ordered Ta0.5Nb0.5W1.75Mo0.25 in No. 156, Hf atom occupying a Nb lattice site (14-fold site), 1 of 6 replaced by r2SCAN+SOC (remark: doubtful: it includes the strain energy of another functional's geometry) → substitution energy 0.50 eV
Ga2Pd3Ba in No. 191, Zn atom occupying a Pd lattice site, 1 of 18 replaced by PET-OMAD-S (machine-learned potential) → substitution energy 0.96 eV
Sn6GaIn8 in No. 148, Si atom occupying an In lattice site (13-fold site), 1 of 16 replaced by GGA-PBEsol → substitution energy 0.73 eV
CrRuO4 in No. 65 by r²SCAN (remark: doubtful) → density of states within about 0.2 eV of the Fermi level 0.564 states/eV per atom, spin polarisation near the Fermi level -22.29 %
Rh3HfB in No. 221, neutral missing Hf atom, 35-atom host supercell by HSE (remark: doubtful: the moment doesn't fit the electron count, so bands are partly filled on this k-mesh) → calculated gap between filled and empty levels 0.000 eV, net spin moment of the cell 1.254 μB, largest spin moment on one atom 0.102 μB
AgAu4Ba2Si3 in No. 115, neutral missing Ba atom, 30-atom supercell, referenced to the pure elements by HSE (remark: doubtful: it includes the strain energy of another functional's geometry) → formation energy 3.58 eV
PtPdGe in No. 186, (10-10) face, t_film = 10.6 Å by r2SCAN+SOC → work function 4.82 eV
CrLi2NaO4 in No. 121, (1 0 0) face, t_film = 5.0 Å by GGA-PBEsol → work function 3.73 eV
InSc2N in No. 63 by MS1 (remark: doubtful: it includes the strain energy of another functional's geometry) → formation energy -1.19 eV per atom
AlZnY2 in No. 38, Li atom occupying a Zn lattice site, 1 of 6 replaced by r2SCAN+SOC → density of states within about 0.4 eV of the Fermi level 0.912 states/eV per atom
ZrNbMoN3 in P-3m1, neutral Mo-on-Nb antisite, 48-atom cell, from the pure elements by GGA-PBEsol → formation energy 1.79 eV
AlGa2P3 in No. 115, neutral missing Ga atom (site 2 of 3), 48-atom host supercell by HSE (remark: doubtful: the moment doesn't fit the electron count, so bands are partly filled on this k-mesh) → calculated widest gap near the Fermi level 1.355 eV, calculated gap between filled and empty levels 0.000 eV, net spin moment of the cell 0.750 μB, largest spin moment on one atom 0.086 μB